Calculated properties

Q: What does DFT-HSE06 give for a (001) slab of Co-Pt compound Co5Pt2 in C2/m (17.1 Å film)?
A: The density of states within about 0.2 eV of the Fermi level is 0.274 states/eV per atom, the spin polarisation near the Fermi level is -17.37 % and the largest spin moment on one atom is 2.369 μB.

Task: estimate the rev-vdW-DF2 result for a (0001) slab of Ir-Co-Al compound IrCo2Al4 in R-3m (19.4 Å film).
Answer: density of states within about 0.2 eV of the Fermi level 0.589 states/eV per atom

Task: estimate the r2SCAN+D3(BJ) result for Cu3Au-type ZrPt3(111) surface (9.2 Å film) (remark: doubtful).
Answer: density of states within about 0.2 eV of the Fermi level 0.462 states/eV per atom

Task: estimate the HLE17 result for a (101) slab of Sc-Ru-Al compound Sc3Ru2Al in P4/mmm (12.3 Å film).
Answer: density of states within about 0.2 eV of the Fermi level 0.666 states/eV per atom

Q: What does PBEsol+D3(BJ) give for the (010) surface of Ag2SbS3 in Imm2 (11.8 Å film) (remark: doubtful: the cell's symmetry or starting geometry may have kept it from a lower structure)?
A: The density of states within about 0.2 eV of the Fermi level is 0.303 states/eV per atom.

Task: estimate the DFT-PBEsol result for the (010) surface of Pd4Ni2Ge2Si in Amm2 (10.9 Å film).
Answer: density of states within about 0.2 eV of the Fermi level 0.394 states/eV per atom

Q: What does DFT (LDA) give for a (100) slab of Ca-Sc-Ti-Pt compound CaScTiPt2 in I-4m2 (10.9 Å film)?
A: The density of states within about 0.2 eV of the Fermi level is 1.095 states/eV per atom.

Q: What does DFT-r2SCAN give for a (001) slab of Ti-Nb compound Ti3Nb2 in I4/mmm (14.5 Å film)?
A: The density of states within about 0.2 eV of the Fermi level is 1.687 states/eV per atom.

Q: What does DFT-PBEsol give for a film with its surfaces parallel to the (001) planes of Au-Ag-In compound Au4Ag3In2 (about 8 Å thick (on the ordered crystal's own axes), with Sn for the outermost Ag)?
A: The density of states within about 0.2 eV of the Fermi level is 0.371 states/eV per atom.

Q: What does HSE03 give for a (101) slab of Ta-Cu compound TaCu in P4/nmm (10.4 Å film)?
A: The density of states within about 0.2 eV of the Fermi level is 0.685 states/eV per atom.

Task: estimate the DFT-PBEsol result for a film with its surfaces parallel to the (110) planes of Sr-Zn-In compound Sr4ZnIn (about 8 Å thick, with Al for the outermost In).
Answer: density of states within about 0.2 eV of the Fermi level 0.864 states/eV per atom

Task: estimate the HISS+SOC result for the Ti-Nb-Zn compound Ti2NbZn3 in P4/mmm.
Answer: density of states within about 0.2 eV of the Fermi level 0.543 states/eV per atom